First-principles data

Within DFT-HSE06, Mo2VReTe8 [Imm2] (+2% (010) biaxial strain, out-of-plane dimension fixed) is found to have a calculated VBM–CBM gap of 0.68 eV.